Simulation summary

[GGA-PBE] indium(II) sulfide, atomically thin sheet, in-plane uniaxial ε = -1.6%, ⊥ shortest lattice translation: E_strain = 1.772 meV per atom, uniaxial stress (tension positive) = -0.874 N/m
[GGA-PBEsol] ordered Zr₀.₅Ti₀.₅O₂ in Pmn2₁, orthorhombic, (010) plane strained biaxially by -0.8%: E_strain = 1.406 meV per atom, average in-plane normal stress (+ tensile, − compressive) = -1.406 GPa
[GGA-PBEsol] lead zirconate titanate 50/50 in P4mm, tetragonal, (110) plane strained biaxially by -1.2%: E_strain = 2.669 meV per atom, average in-plane normal stress (+ tensile, − compressive) = -2.618 GPa
[GGA-PBEsol] Mg₃SeTe₂ in P3m1, trigonal, (0001) plane strained biaxially by +1%: E_strain = 1.237 meV per atom, average in-plane normal stress (+ tensile, − compressive) = 0.656 GPa
[PET-MAD-S 1.6 (machine-learned potential)] GaInPSb in P3m1, trigonal, (0001) plane strained biaxially by -1%: E_strain = 1.520 meV per atom, average in-plane normal stress (+ tensile, − compressive) = -0.930 GPa
[CHGNet 0.3.0 (machine-learned potential)] Mg₂ScSe₃F in P6̄m2, hexagonal, (0001) plane strained biaxially by +3%: E_strain = 8.886 meV per atom, average in-plane normal stress (+ tensile, − compressive) = 2.156 GPa
[PET-OMat-S (machine-learned potential)] LiCo2S2O2 in Cm, +1.6% biaxial strain in the (001) plane: E_strain = 3.024 meV per atom, average in-plane normal stress (+ tensile, − compressive) = 2.380 GPa
[GFN1-xTB (tight binding)] graphite (C) in P63/mmc, +0.5% biaxial strain in the (0001) plane: E_strain = 1.974 meV per atom, average in-plane normal stress (+ tensile, − compressive) = 7.310 GPa